Computed values

r²SCAN+rVV10 gives Hf-doped CaTiO₃ perovskite (1 Hf replacing Ti per 8 f.u.) (stress σ = 0) (remark: not checked against measurements) a relative energy ΔE referenced to 0.875 perovskite CaTiO₃ and 0.125 perovskite CaHfO₃ of 36.2 meV per formula unit.